Calculated properties

| crystal | symmetry | theory | result |
|---|---|---|---|
| Tl2NiCl5 | P4/mmm | r2SCAN+U+rVV10 | electron density of states mass 4.9 m_e; effective density of conduction states at 300 K 2.8e+20 per cm³; distance to the next conduction band of its spin 1.65 eV; hole mass 1.5 m_e; hole density of states mass 4.5 m_e; effective density of valence states at 300 K 2.4e+20 per cm³ |
| monoclinic K3Pr2HoO6 | C2/m | r²SCAN | electron density of states mass 1.3 m_e; effective density of conduction states at 300 K 3.9e+19 per cm³; distance to the next conduction band 0.62 eV; hole mass 4.5 m_e; hole density of states mass 9.3 m_e; effective density of valence states at 300 K 7.1e+20 per cm³ |